DFT-PBEsol predicts that Ba5CaMg4 (P4/mmm) has a lowest optical-branch frequency at the BZ center (negative for an imaginary mode) of 30.86 1/cm.

PET-OMat-S+D3(BJ) (machine-learned potential) predicts that Zr2TiS3Se3 (Cm) has a lowest optical-branch frequency at the BZ center (negative for an imaginary mode) of 52.87 1/cm.

MACE-MPA-0 (machine-learned potential) gives ordered GeS0.4Se0.2Te0.4 (Cm) a lowest optical-branch frequency at the BZ center (negative for an imaginary mode) of 22.31 1/cm.

DFT-PBEsol gives Sr5Ca2 (C2/m) a lowest optical-branch frequency at the BZ center (negative for an imaginary mode) of 49.15 1/cm.

PET-OMat-S (machine-learned potential) gives Zr4SiC2P (P-6m2) a lowest optical-branch frequency at the BZ center (negative for an imaginary mode) of 94.24 1/cm.

DFT-PBEsol gives Cs2KIrH6 (Fm-3m) a lowest optical-branch frequency at the BZ center (negative for an imaginary mode) of 69.49 1/cm, an average electronic part of the relative permittivity of 3.690, a long-wavelength index of refraction (isotropic average) of 1.921 and an extraordinary minus ordinary refractive index of 0.000.

DFT-PBEsol gives MnCoNi2 (I4/mmm) a lowest optical-branch frequency at the BZ center (negative for an imaginary mode) of 192.4 1/cm.

DFT-PBEsol gives Cr2Rh3Zn (P4/mmm) a lowest optical-branch frequency at the BZ center (negative for an imaginary mode) of 118.5 1/cm.

DFT-PBEsol gives Sc3Pt2Sn3 (P-62m) a lowest optical-branch frequency at the BZ center (negative for an imaginary mode) of 79.50 1/cm.

SevenNet-0 (machine-learned potential) gives FeCu2Al4 (R-3m) a lowest optical-branch frequency at the BZ center (negative for an imaginary mode) of 81.19 1/cm.

DFT-PBEsol predicts that LaScRhSi2 (I-4m2) has a lowest optical-branch frequency at the BZ center (negative for an imaginary mode) of 125.5 1/cm.

DFT-PBEsol predicts that KBaBi (P63/mmc) has a lowest optical-branch frequency at the BZ center (negative for an imaginary mode) of 48.62 1/cm.

DFT-PBEsol gives MnRu5Al4 (P4/mmm) a lowest optical-branch frequency at the BZ center (negative for an imaginary mode) of 86.79 1/cm.

rVV10 predicts that RhTeBr (C2/m) has a lowest optical-branch frequency at the BZ center (negative for an imaginary mode) of 72.42 1/cm.

DFT-PBEsol gives CoPdSb2 (P-3m1) a lowest optical-branch frequency at the BZ center (negative for an imaginary mode) of 105.7 1/cm.

DFT-PBEsol gives NbRh2Zn (I4/mmm) a lowest optical-branch frequency at the BZ center (negative for an imaginary mode) of 153.5 1/cm.